Formula & System & Functional & Fermi contact hyperfine coupling a$_{iso}$ of ¹⁷O [MHz] & Anisotropic ¹⁷O hyperfine coupling constant b (A∥ = a + 2b) [MHz] & eQV_zz/h at the ¹⁷O nucleus [MHz] & Site spin magnetisation (Voronoi-cell integration) [electrons] \\
\hline
m-HfO$_2$ & In–Zr complex ($\mathrm{In_{Hf}}$–$\mathrm{Zr_{Hf}}$), charge +1, spin 1, about C1 symmetry, nucleus: O with 2 Hf at 2.07 to 2.10 Å and 1 In at 2.08 Å, 2.77 Å from the atom with the most spin & DD-PBE0 on HSE06 geometries & -6.66 & 3.30 & -2.82 & 0.073 \\